HSE06 (partly with r²SCAN force constants) + T-matrix and Boltzmann transport predicts that a Fe interstitial defect (Fe_i) in β-Ga2O3 (C2/m, #12) (within the relaxation time approximation at 300 K, 1 × 10^20 defects per cm^3, each with charge +3 and 5 unpaired electrons, no scattering by free carriers) (remark: the same calculation in r2SCAN missed its lab check on dopants that give free carriers; the defect's scattering is probably a little low; leaves out scattering by the defect's spin or reorientation; rough, as a distortion around the defect is nearly unstable) has a phonon frequency f_50 at 50% of the accumulated κph of 1.7 THz and a phonon mean free path (MFP) at which cumulative κ reaches 50% of the total of 66 nm.
HSE06 (partly with r²SCAN force constants) + T-matrix and Boltzmann transport gives Sr at the In position (Sr_In) in GaInO4Zn (R3m, #160) (ordered host, 1×10²⁰ defects per cm³ in charge state -1, at 300 K, within the RTA, excluding free-carrier scattering) (remark: the same calculation in r2SCAN missed its lab check on dopants that give free carriers; the defect's scattering is probably a little low; the real, disordered material conducts heat much less well) a phonon frequency f_50 at 50% of the accumulated κph of 1.8 THz and a phonon mean free path (MFP) at which cumulative κ reaches 50% of the total of 150 nm.
r²SCAN + T-matrix and Boltzmann transport predicts that a B interstitial defect (B_i) in Si (BTE-RTA, T = 300 K, q = -1, n_def = 1e20 cm⁻³, carrier-phonon scattering not included) (remark: this method missed its lab check on dopants that give free carriers; rough, as its electronic state depends on the k-points) has a phonon frequency f_50 at 50% of the accumulated κph of 1.5 THz and a phonon mean free path (MFP) at which cumulative κ reaches 50% of the total of 1700 nm.
PBEsol (partly with r²SCAN force constants) + T-matrix and Boltzmann transport gives Co at the Ga position (Co_Ga) in GaN (BTE-RTA, T = 300 K, q = +2, n_def = 1e20 cm⁻³, carrier-phonon scattering not included) (remark: the same calculation in r2SCAN missed its lab check on dopants that give free carriers; the defect's scattering is probably a little low; the change in the bonds probably reaches beyond the atoms calculated; from a small supercell, whose images affect the defect strongly) a phonon frequency f_50 at 50% of the accumulated κph of 2.2 THz and a phonon mean free path (MFP) at which cumulative κ reaches 50% of the total of 840 nm.